Within G0W0@ωB97X-D3(BJ)//ωB97X-D3(BJ), gaseous InCl2(OtBu) (name: (tert-butoxo)dichloroindium) (remark: not checked against measurements) is found to have an IE of occupied level 20, numbered from the top with degenerate levels merged of 26.3 eV and an IE of occupied level 21, numbered from the top with degenerate levels merged of 30.4 eV.

As on Al's site in α-Al2O3 in R-3c (net spin 1 μB at charge -3 and 0 μB at charge -4, in a metastable form at charge -4) was studied in DD-r2SCAN (remark: one charge is never the lowest (negative U); an unsure charge correction; such values missed their lab check), where its PL FWHM (0 K, hole capture, initial charge -4) equals 0.71 eV.

A Zn atom (bonded to 4 O; 3.76 Å from the defect) at interstitial H (charge -1; as H on metal; nearest metals Zn at 1.6 Å, Zn at 1.8 Å, Zn at 2.6 Å, Ga at 2.9 Å and Ga at 3.4 Å) in amorphous multicomponent oxide with In, Ga and Zn cations in a mole ratio of 1:3:6 was studied in r²SCAN (remark: such values missed their lab check; a learned potential made the glass; usually not the lowest form at this charge; includes a lasting rearrangement of the glass), where its C_Q(⁶⁷Zn) equals -22.7 MHz and its EFG asymmetry parameter η equals 0.82.

Fe on Si's site in zinc-blende SiGe in F-43m (an ordered alloy, charge -2, spin 2, about Td symmetry, nucleus: Si with 4 Ge at 2.39 to 2.41 Å, 7.87 Å from the atom with the most spin, mean of 12 alike) was studied in PBEsol on HSE06 geometries (remark: a mean over unlike nuclei or directions; the isotropic part lacks core polarization), where its Fermi-contact hyperfine coupling a for silicon-29 equals -1.25 MHz and its b(²⁹Si) (A∥ = a + 2b) equals -0.36 MHz.

the reactant complex of the gas-phase protolysis Pt(CH3)2(cod) + H2O2 → Pt(CH3)(OOH)(cod) + CH4 (singlet; cod: 1,5-cyclooctadiene) was studied in ωB97M-V//ωB97X-D3(BJ) (remark: not checked against measurements), where its 298 K enthalpy referenced to the isolated reactants equals -31.0 kJ/mol.

Within r2SCAN on r2SCAN+rVV10 geometries, a Cl atom (in Cl2Ga; bonded to Ga, and to Ir of the surface) of reacted GaCl3 (split into Cl2Ga (on Ir) and Cl (on Ir)) on Ir(111) with a quarter monolayer of O adsorbed at fcc hollows in a (2×2) pattern (adsorbed at a surface density of 0.98 × 10¹⁴ per cm²) (remark: other products may be lower) is found to have a ground-state Bader charge of Cl of -0.45 e, a q_Bader(Cl) with the core hole (hole charge included) of 0.04 e and a core-hole-induced increase in the adsorbate's Bader electron count (overestimates CT) of 0.64.

Within PBE0-D3(BJ) on r2SCAN+rVV10 geometries, one Ne atom in amorphous phase of HfAl2O5 (bottleneck of one cell, d(center–nearest atom) = 1.75 Å in the unperturbed host, guest–host d_min = 2.02 Å for Ne···Al) (remark: not checked against measurements; a learned potential made the glass; bonds of the glass change; what the saddle joins is unconfirmed; the barrier is only a lower bound for its path) is found to have a permeation barrier (highest point on the lowest-barrier path through the glass, relative to the free gas) of 3.52 eV and a diffusion activation energy ED (maximum along the most favourable pathway through the glass, measured from the most stable site) of 2.87 eV.

Within r2SCAN+rVV10, the reaction Si-O + NH3 → Si-NH2 + H-O of one molecule with one Si-O bond in amorphous phase of ZrSiO4 (at one 1.64 Å bond picked for a low transition state, with the attacked Si bonded to 4 O, and the leaving O to 1 Si and 2 Zr at angles of 100° and 137° to the bond, with the molecule beside it, before it reacts) (remark: a learned potential made the glass; other bonds change too) is found to have an attacked-Si Bader charge of 3.23 e, a Bader charge on the leaving O atom of -1.49 e, a Bader effective charge of the N atom originating from the molecule of -1.29 e and a partial charge (Bader) on the transferred H of 0.44 e.

Within r²SCAN, an H atom (of a hydroxyl; nearest O at 1.008 and 1.54 Å; its O has Ga at 2.03 Å (which has 6 O), Zn at 2.12 Å (5 O), In at 2.20 Å (6 O)) at interstitial H (charge -1; as a hydroxyl; nearest metals Zn at 2.3 Å, Zn at 2.4 Å, In at 2.6 Å, Ga at 2.6 Å and Ga at 2.7 Å) in amorphous In-Ga-Zn oxide (In:Ga:Zn = 2:3:1) (remark: such values missed their lab check, which had only other elements; a learned potential made the glass; metals trap two of the electrons, and in HSE06 such forms are almost never as stable as charge +1; includes a lasting rearrangement of the glass) is found to have a C_Q(²H) of 0.169 MHz and an EFG asymmetry parameter η of 0.07.

Within r2SCAN-D4/SMD//B3LYP-D4, silicon–hydrogen bond cleavage by the NH2O⁻ ion in water for silicon modeled as a Si(SiH3)F2-H cluster (microsolvated by 3 extra waters, 1 mol/L etchant, associative route) (remark: this method missed its lab check; the change with temperature is unreliable) is found to have a log10(k_Eyring/s⁻¹) per bond at 80 °C with 1 mol/L etchant of 6.7.

the gas-phase oxidative-addition reaction [Rh(acac)(CO)] + H2S → [RhH(acac)(SH)(CO)] (acac: acetylacetonate) was studied in transition-state theory with Eckart tunneling on r2SCAN-D4//ωB97X-D3(BJ) (remark: the same calculation in ωB97M-V missed its lab check on rates; in ωB97M-V at 300 °C it's limited by collisions, so only an upper bound; overstated, as the saddle lies below the reactants; may be far slower at low pressure), where its common logarithm of the high-pressure limiting rate coefficient in cm³ molecule⁻¹ s⁻¹ at 100 °C equals -9.4, its common logarithm of the high-pressure limiting rate coefficient in cm³ molecule⁻¹ s⁻¹ at 200 °C equals -9.3, its common logarithm of the high-pressure limiting rate coefficient in cm³ molecule⁻¹ s⁻¹ at 300 °C equals -9.3 and its common logarithm of the high-pressure limiting rate coefficient in cm³ molecule⁻¹ s⁻¹ at 400 °C equals -9.3.

gaseous Se(NEtMe)2 (name: bis(ethylmethylamido)selenium) was studied in ωB97M-V//ωB97X-D3(BJ), where its Se 4p weight in the excess-electron MO of the fragmented anion equals 74 %, its N 2p weight in the excess-electron MO of the fragmented anion equals 17 % and its excess-electron orbital RMS radius, dissociated anion equals 1.9 Å.

Within PBEsol on rescaled r2SCAN geometries, an unsupported 0.23-nm-thick nanosheet with (112) faces, made of Al3Hf in I4/mmm, tetragonal (D0₂₂ structure, 1 atomic layer, 300 K, current along [1-10]) (remark: not checked against measurements; the relaxation wasn't fully converged; functionals differ widely on its moments) is found to have a ballistic conductance per width G/W at -0.2 eV relative to the Fermi level of 1.53 G₀/nm, a ballistic conductance per width G/W at -0.1 eV relative to the Fermi level of 1.37 G₀/nm, a ballistic conductance per width G/W at +0.1 eV relative to the Fermi level of 1.34 G₀/nm and a ballistic conductance per width G/W at +0.2 eV relative to the Fermi level of 1.47 G₀/nm.

COH* → CO* + H*, Al/Cu-terminated θ-CuAl2(101) was studied in harmonic transition-state theory on optB88-vdW//rev-vdW-DF2 (remark: the same calculation in rev-vdW-DF2 missed its lab check on barriers), where its 200 °C forward rate constant, log10(k/s⁻¹) equals 9.2, its 300 °C forward rate constant, log10(k/s⁻¹) equals 9.9, its 400 °C forward rate constant, log10(k/s⁻¹) equals 10.4 and its log10 of the backward rate constant in site⁻¹ s⁻¹ at 300 °C and unit coverages equals 2.5.

Within r2SCAN+rVV10, wurtzite Zn0.67Mg0.33O with 16.7% Sr on the cation sublattice (zero stress, one Zn24Mg16Sr8O48 special quasirandom structure (SQS)) (remark: not checked against measurements) is found to have a kt² of 14.1 %.

Ag replacing N in hexagonal TaN in P6̄2m (chemical potentials bounded by the elemental phases or spontaneous vacancy formation, competing compounds not considered) was studied in optB86b-vdW on r2SCAN geometries (remark: not checked against measurements; may not be converged with the cell's size), where its Ag impurity formation energy in the Ta-rich limit, referenced to bulk Ag equals 7.49 eV and its Ag impurity formation energy in the N-rich limit, referenced to bulk Ag equals 10.18 eV.

A Fe interstitial (Fe_i) in ordered In0.75Al0.25As in P-43m, cubic (atomically ordered alloy) was studied in r2SCAN+rVV10 with HSE06 band edges (remark: a lower state may be missing; spin-orbit coupling matters here, and is left out; less sure for a partly filled d or f shell), where its transition level ε(+2/+1) measured from the VBM equals 0.56 eV and its transition level ε(+2/+1) measured down from the CBM equals 0.48 eV.

Within RPBE ΔSCF on r2SCAN+rVV10 geometries, an N atom (bonded to 2 C and Hf, and to Ti of the surface; one of 3 alike) of intact adsorbed Hf(NEtMe)4 on bare TiN(100) (coverage 0.56 per nm²) (remark: not checked against measurements; the hole is probably overscreened in this small cell) is found to have a core-level N 1s binding-energy shift (relative to N bonded to 2 C and Hf in gaseous Hf(NEtMe)4, after adding the adsorbate-free surface's work function) of -0.96 eV.

A surface Al atom (bonded to 6 Ni and 2 Al, and to Cl of the adsorbate; 0.1 Å above the adsorbate-free surface's top heavy atom; one of 4 alike) beside intact adsorbed NbCl5 on bare NiAl(110) (coverage 1.08 per nm²) was studied in PBEsol ΔSCF on r2SCAN+rVV10 geometries (remark: its lab check passed, but had no case like this; its calibration, in a metal, may not carry over), where its Al 2p3/2 binding energy (referenced to the Fermi level, calibrated to one measured line) equals 72.85 eV.

carborundum in F-43m, cubic (pure shear stress on the (001) plane in the [100] direction) was studied in r²SCAN, where its ΔV/V0 at shear strain γ = 21% equals 1.8 %, its ΔV/V0 at shear strain γ = 24.5% equals 2.2 %, its ΔV/V0 at shear strain γ = 28% equals 2.6 %, its ΔV/V0 at shear strain γ = 31.5% equals 3.0 %, its ΔV/V0 at shear strain γ = 35% equals 3.4 % and its ΔV/V0 at shear strain γ = 35.9% equals 3.4 %.

MoF4 adsorbed on silicon-terminated Mo3Si(110) after deposition of 17.7 at./nm² of silicon (lateral cell area: 1.35 nm²) was studied in rev-vdW-DF2 (remark: this method missed its lab check on clean surfaces; the surface itself rearranges; a bond is so stretched that an adsorbate may be little more than its pieces; the search may have missed a lower arrangement of the layer; the clean surface was searched harder than the layer), where its shift in adsorption energy vs. the clean surface (positive if weaker) equals 1.41 eV.

Within CCSD(T)//ωB97X-D3(BJ), the gas-phase ligand exchange GaHF2 + SiH4 → GaH2F + SiH3F (remark: not checked against measurements; its basis overbinds saddles with such heavy atoms, so the barrier is probably too low) is found to have an enthalpy of activation at 298 K (singlet pathway, from separated reactants) of 22.8 kJ/mol.

a bilayer of GaSe-type GaInTe2 (Te-Ga-In-Te from the bottom) on GaSe-type GaInTe2 (Te-In-Ga-Te from the bottom) with its upper layer shifted 1/6 of the cell's long diagonal from AbbA AccA stacking (sites lettered from the bottom, anions in capitals, AbbA BaaB is at 1/3) was studied in r2SCAN+rVV10 (remark: not checked against measurements), where its total energy relative to AbbA BaaB stacking equals 58.28 meV per unit cell and its d_int (distance between the layers' facing atomic planes) equals 3.978 Å.

The Zr-vacancy pair (ZrHf–VO) in ferroelectric orthorhombic hafnium(IV) oxide (charge +1, spin 1/2, on the O site with 3 Hf at a mean 2.10 Å, about C1 symmetry, nucleus: O with 2 Hf at 2.05 to 2.15 Å and 1 Zr at 2.12 Å, 2.12 Å from the atom with the most spin) was studied in HSE (remark: the electron may be partly the host's own), where its ¹⁷O principal hyperfine coupling constant (smallest in magnitude) equals -5.56 MHz, its ¹⁷O principal hyperfine coupling constant (middle by magnitude) equals -5.74 MHz, its principal component of A(¹⁷O) with the largest absolute value equals -15.8 MHz and its core contribution to the ¹⁷O Fermi contact term equals 2.40 MHz.